DFT results

The reaction Si-O + HF → Si-F + H-O of one molecule with one Si-O bond in carbon-doped oxide (SiCOH) with two CH3 for every three Si (amorphous Si27C18O45H54 model) (bond with the minimum transition-state energy among those sampled) was studied in r2SCAN on r2SCAN+rVV10 geometries (remark: barely checked against measurements; the glass is a bond-switching model; probably about 0.2 eV too low, to judge by coupled cluster on molecules), where its activation barrier ΔE‡ referenced to the molecule's most stable precursor state at the bond equals 1.01 eV. Within r2SCAN + T-matrix and Boltzmann transport, Be_{Si} in zincblende Ge0.5Si0.5 (ordered host, 1×10²⁰ defects per cm³ in charge state -2, excluding free-carrier scattering) (remark: this method missed its lab check on dopants that give free carriers; the change in the bonds probably reaches beyond the atoms calculated; the real, disordered material conducts heat much less well) is found to have a LTC at room temperature with a 20 nm boundary MFP of 9.48 W/mK, a LTC at room temperature with a 100 nm boundary MFP of 24.3 W/mK and a LTC at room temperature with a 1000 nm boundary MFP of 55.3 W/mK. Within PBE0-D3(BJ)//ωB97X-D3(BJ), the gas-phase DEA reaction NBr2 + e⁻ → NBr + Br⁻ (remark: not checked against measurements) is found to have a thermodynamic threshold energy at 0 K of -1.65 eV. the first intermediate in the aqueous cleavage of the Si-Si bond of SiH2F-SiH3 (a cluster model of silicon) by OH⁻ (3 further explicit waters, etchant at 1 mol/L, associative path; at this point: adduct) was studied in B3LYP-D4/C-PCM, where its Si–Si_LG distance (LG: leaving group) equals 2.361 Å, its new Si–O bond length equals 1.807 Å and its entering group–reaction centre–leaving group bond angle equals 97 °. Within r2SCAN+rVV10, a C atom (in a molecule with no bond to the surface; bonded to 2 H, N and C; one of 2 alike) of intact adsorbed SiMe3(NEt2) on amorphous SiO2 with a surface OH density of 4.1 nm⁻² (surface concentration Γ = 0.69 nm⁻²) (remark: one small patch, and a learned potential made the glass; the surface is metastable, as it has a lower form; at best metastable, as a reacted form is lower) is found to have an internuclear distance of the carbon-hydrogen bond of 1.09 Å, an internuclear distance of the carbon-nitrogen bond of 1.48 Å, a d(C–C) of 1.52 Å and a vertical position with respect to the top non-H surface atom prior to adsorption of 2.3 Å. Within r²SCAN, H_{i}–F_{i} in monoclinic hafnium(IV) oxide [P2_1/c] (total magnetic moment 1 μB for q = +1 and 0 μB for q = 0) (remark: such energies were too low in their lab check) is found to have a vertical PL energy, conduction band electron captured by the defect at q = +1 of 2.75 eV. H2S on the bare InAs(110) surface (molecular adsorption, coverage 0.64 nm⁻²) was studied in rev-vdW-DF2//r2SCAN+rVV10 (remark: the same calculation in r2SCAN+rVV10 missed its lab check), where its adsorption energy, defined as E(adsorbate/surface) − E(surface) − E(free adsorbate) equals -0.68 eV. Within rev-vdW-DF2//r2SCAN+rVV10, the reaction O-H* + Hf(NMe2)4 → O-Hf(NMe2)3* + HNMe2 (Hf(NMe2)4 = tetrakis(dimethylamido)hafnium) at a full inhibitor layer of bis(dimethylamino)dimethylsilane (bound by SiMe2(NMe2)2 + H* → SiC4H12N* + C2H7N; 2.3 per nm²), less one molecule per cell, on hydroxylated m-ZrO2(-111) surface (4.5 bridging OH/nm²) (1.33 nm² supercell) (remark: not checked against measurements) is found to have a ΔE‡ relative to the separated reactants of -0.99 eV, a reaction barrier from the adsorbed state of 0.47 eV, a shift of the transition-state energy by the inhibitor, inhibited less uninhibited surface, each at its best site of 0.89 eV, a ΔE_rxn (separated reactants → adsorbed products) of -1.48 eV and an E(separated products) − E(separated reactants) of -2.06 eV. Within optB88-vdW//rev-vdW-DF2, Ta(NH)F(ads) → Ta(NH)(ads) + F(ads) on ε-TaN(10-11) (N termination) (remark: the same calculation in rev-vdW-DF2 missed its lab check) is found to have an activation energy from the adsorbed reactant of 0.97 eV. Ca-doped polar orthorhombic ZrO2 (Pca2₁) with Ca on 6.25% of cation sites and charge-compensating vacancies on 3.12% of O sites (zero external stress, one Zr30Ca2O62 SQS supercell, one domain, index 1 for the long axis and 3 for the polar axis, pointing along P relative to fluorite) was studied in HSE06 (remark: not checked against measurements; the polar phase is strongly distorted), where its elastic tensor component C11 equals 309 GPa, its elastic tensor component C22 equals 413 GPa, its elastic tensor component C33 equals 407 GPa, its elastic tensor component C23 equals 132 GPa, its elastic tensor component C13 equals 100 GPa and its elastic tensor component C12 equals 125 GPa. the aqueous cleavage of the B-N bond of B(OH)2-NHB(NH2)2 (a cluster model of boron nitride) by water (+3 explicit H2O, pure H2O, associative) was studied in LC-ωPBE-D3(BJ)/SMD//B3LYP-D4 (remark: this method missed its lab check), where its relative Gibbs energy of the pre-reactive complex (25 °C, separated reactants as zero) equals 24.2 kJ/mol, its G(first intermediate, adduct) − G(separated reactants) at 25 °C equals 60.3 kJ/mol, its ΔG(TS2, 3 H transfers) vs. separated reactants at 25 °C equals 81.9 kJ/mol, its G_rel of intermediate 2 (adduct, 25 °C, reference: reactants at infinite separation) equals 7.6 kJ/mol, its G_rel of the 3rd TS (B-N bond-breaking step, T = 25 °C, zero at isolated reactants) equals 25.4 kJ/mol and its Gibbs free energy change from the separated reactants to the product complex at 25 °C equals -5.9 kJ/mol. the aqueous equilibrium C4H14N3⁺ ⇌ C4H13N3 + H⁺ (ligand, in any protonation state: diethylenetriamine) was studied in ωB97M-V/SMD//B3LYP-D4 with 12 explicit outer waters (remark: the method's mean absolute error on like measurements is 1.1 log units), where its −log Ka at 25 °C equals 9.3 and its standard Gibbs free energy change for the reaction at 25 °C equals 53.3 kJ/mol. the reaction Cu(P(CH3)3)(acac)(g) + 3 Al(C2H5)3(g) → CuAl2(s) + Al(C2H5)2(acac)(g) + P(CH3)3(g) + 7 C2H4(g) + 7/2 H2(g) (acac: acetylacetonate) was studied in rev-vdW-DF2 (remark: this method missed its lab check, putting depositions too far uphill), where its electronic energy change of the reaction, ΔE equals 3.34 eV, its thermodynamic driving force as ΔG of reaction at 200 °C, each gas at 1 bar equals -2.68 eV, its thermodynamic driving force as ΔG of reaction at 300 °C, each gas at 1 bar equals -3.72 eV and its thermodynamic driving force as ΔG of reaction at 400 °C, each gas at 1 bar equals -4.76 eV. Within DD-PBE0 on HSE06 geometries, a vacancy of Si next to interstitial H in diamond cubic Si [Fd-3m] (charge 0, spin 1/2, about Cs symmetry, nucleus: Si with 3 Si at 2.34 Å, with the most spin) (remark: the isotropic part lacks core polarization) is found to have an isotropic hyperfine interaction with the ²⁹Si nucleus of -258 MHz and an anisotropic ²⁹Si hyperfine constant b (A∥ = a + 2b) of -54.2 MHz. Within r2SCAN+rVV10, a cubic MgO (110) slab model (rock salt, Fm-3m, 10 cation layers, no substrate) ((2×2) cell, 1 H2O(ads)/50 Å² on each side) (remark: not checked against measurements) is found to have a Δd_1,2/d_bulk (cation layers counted from the surface, average of both surfaces) of -8.5 %, a Δd_2,3/d_bulk (cation layers counted from the surface, average of both surfaces) of 4.1 %, a Δd_3,4/d_bulk (cation layers counted from the surface, average of both surfaces) of -1.5 %, a Δd_4,5/d_bulk (cation layers counted from the surface, average of both surfaces) of 0.7 % and a Δd_5,6/d_bulk (cation layers counted from the surface, average of both surfaces) of -0.5 %. Within r²SCAN, O_{N} in gallium mononitride (charge state +1) is found to have an O–Ga interatomic distance (3 closest Ga neighbours) of 2.03 Å, a harmonic oxygen–gallium stretch constant for the 3 closest gallium atoms of 2.5 eV/Å², an O–Ga distance (4th nearest Ga atom) of 2.05 Å and a k_stretch(O–Ga) for the 4th nearest Ga of 2.3 eV/Å². Si2H6 on Mo(110) precovered with 0.5 ML O in threefold hollow sites, (2×1) cell (molecular adsorption, coverage 0.89 nm⁻²) was studied in r2SCAN+rVV10 (remark: partly dissociated, with a bond stretched by over 18%), where its adsorption-induced work function change equals -0.07 eV. An O atom (bonded to 2 Al and Ni of the surface) of reacted N2O (split into N2 (on Ni) and O (on Al and Ni)) on bare NiAl (110) substrate (surface concentration Γ = 1.08 nm⁻²) was studied in r2SCAN on r2SCAN+rVV10 geometries (remark: other products may be lower), where its ground-state partial charge on O from Bader analysis equals -1.52 e, its Bader charge on O in the core-hole state, including the charge of the hole equals -0.96 e and its adsorbate Bader electron gain in the core-hole state (overstates charge transfer) equals 0.47. Within rev-vdW-DF2//r2SCAN+rVV10, the reaction H(g) → H(surface) on clean TiN(100) surface after uptake of 11.2 H atoms/nm² (0.71 nm² surface cell) (remark: not checked against measurements; a rebuilt layer, which a real surface needn't reach) is found to have an average ΔE of reaction over the coverage range from zero to the present coverage of -2.35 eV. antipolar orthorhombic (Pbca) HfO2 with Mg on 3.12% of the cation sites and compensating vacancies on 1.56% of the O sites (clamped to the polar phase's (111) plane at +1% biaxial strain, in its own lowest orientation, one quasi-random Hf31MgO63 cell) was studied in PBEsol (remark: not checked against measurements), where its ΔE relative to the polar Pca2_1 film equals -7.9 meV per formula unit. Within LAK on r2SCAN geometries, an O atom (bonded to 1 In and 2 Ga; 3.41 Å from the defect) at an O vacancy (charge 0; the missing O was bonded to 3 In; nearest metals In at 1.7 Å, In at 1.9 Å, In at 2.6 Å, Ga at 3.4 Å and Ga at 3.5 Å) in non-crystalline In-Ga oxide of metal composition In:Ga = 1:1 (remark: such values missed their lab check; a learned potential made the glass) is found to have a ¹⁷O quadrupolar coupling constant C_Q of 4.92 MHz. the gas-phase reaction WCl3(OiPr)3 → WCl2(OiPr)3 + Cl was studied in PBE0-D3(BJ) (remark: the functionals disagree widely), where its BDE_298 equals 298.0 kJ/mol and its entropy of reaction, ΔS_rxn (T = 298 K, P = 1 bar) equals 152 J/(mol K). A Zn atom (neighbours O at 1.92, 1.92 and 2.00 Å; nearest metal Ga at 2.62 Å; 4.79 Å from the defect) at an O vacancy holding one H (charge 0; as H on metal; the missing O was bonded to 2 Ga and 1 Zn; nearest metals Zn at 1.8 Å, Ga at 1.8 Å, Ga at 2.4 Å, Ga at 3.0 Å and Ga at 3.3 Å) in amorphous Ga-Zn oxide (Ga:Zn = 2:1) was studied in HSE06 on r2SCAN geometries (remark: a learned potential made the glass; this form is never the stable one in HSE06), where its site-projected s spin magnetisation (PAW sphere) equals 0.031 electrons, its p-projected spin density integrated over the atomic PAW sphere equals 0.043 electrons and its d spin density integrated over the atom's PAW sphere equals 0.022 electrons. Within DLPNO-CCSD(T)/CBS//B3LYP-D4 plus ωB97M-V/SMD solvation, the aqueous-phase scission of the Si-O linkage by HCl in the Si(CH3)(OH)2-OSiH3 cluster representing a low-κ SiCOH dielectric (3 extra explicit H2O, [preassociated etchant] = 1 M, associative mechanism) (remark: this method missed its lab check) is found to have a Gibbs energy of activation at 25 °C taken as the largest increase from the reactants or any preceding minimum of 87.2 kJ/mol and a log10 of the per-bond transition state theory rate in s⁻¹ at 25 °C with 1 M preformed etchant complex of -2.5. the intermediate in the aqueous cleavage of the In-O bond of In(OH)2(H2O)-OIn(OH)2(H2O) (a cluster model of In2O3) by acetic acid (3 further explicit waters, etchant at 1 mol/L, a path on which the metal first binds the new group; at this point: with the bond whole and a new group other than water on the metal) was studied in ωB97M-V/SMD//B3LYP-D4, where its Wiberg bond order between the central In and the leaving O equals 0.37, its intrinsic atomic orbital partial charge on the central indium atom equals 1.58 e and its charge of the departing O atom in the intrinsic atomic orbital basis equals -0.90 e. Within r2SCAN+rVV10//rev-vdW-DF2, oxygen atom transfer from the adsorbed CH(O)CHCHCHCH ring to the W(110) surface to leave adsorbed Cp (remark: the same calculation in rev-vdW-DF2 missed its lab check) is found to have an activation energy from the adsorbed reactant of 0.28 eV. Within LDA, a van der Waals stack of 4 MoSe2 layers ordered AbA, BcB, CaC, AbA from the bottom up (notation starts at the bottom, capitals mark anions, charge added by symmetric dual gating, carriers thermalized at 300 K, structure kept fixed, step is the potential change from the lower vacuum to the upper, each extrapolated to the plane centered between the outermost atoms) (remark: the same calculation in r2SCAN+rVV10 missed its lab check) is found to have a potential step ΔV at 3×10¹³ cm⁻² electron doping of -75.0 mV. An O atom (bonded to 2 In and 1 Ga; 3.56 Å from the defect) at interstitial H (charge +1; as a hydroxyl; nearest metals Ga at 2.6 Å, In at 2.6 Å, Ga at 2.7 Å, In at 2.8 Å and In at 3.0 Å) in amorphous multicomponent oxide with In, Ga and Zn cations in a mole ratio of 2:3:1 was studied in LAK on r2SCAN geometries (remark: such values missed their lab check; a learned potential made the glass), where its ¹⁷O quadrupolar coupling constant C_Q equals 4.82 MHz. An O atom (bonded to 2 In, 1 Ga and 1 Zn; 3.90 Å from the defect) at an O vacancy holding one H (charge -1; as H on metal; the missing O was bonded to 2 In, 1 Ga and 1 Zn; nearest metals In at 1.3 Å, In at 2.1 Å, Ga at 2.3 Å, Zn at 2.7 Å and Ga at 3.4 Å) in amorphous InGaZnO4 quenched at 3 K/ps was studied in r²SCAN (remark: such values missed their lab check; a learned potential made the glass; metals trap two of the electrons, and in HSE06 such forms are almost never as stable as charge +1), where its ¹⁷O quadrupolar coupling constant C_Q equals -3.31 MHz and its quadrupolar asymmetry parameter ηQ equals 0.63. Within B2GP-PLYP-D3(BJ)//ωB97X-D3(BJ), gaseous WFCl2⁻ (quintet, anion of: dichlorofluorotungsten) (remark: a ground state's spin is unsure) is found to have a triplet–quintet electronic energy gap, E(triplet) − E(quintet) of 0.03 eV. Within HSE06, orthorhombic nickel monosilicide [Pnma] (remark: not checked against measurements) is found to have a ballistic-limit conductance per cross-sectional area, current crossing the (111) plane of 0.616 ×10¹⁵ S/m² and a ballistic conductance per area, mean over all planes of 0.598 ×10¹⁵ S/m². the reaction HCHO* → CH2* + O* on Pt(111) was studied in optB88-vdW//rev-vdW-DF2 (remark: not checked against measurements), where its ΔE_rxn (species adsorbed separately) equals 0.22 eV.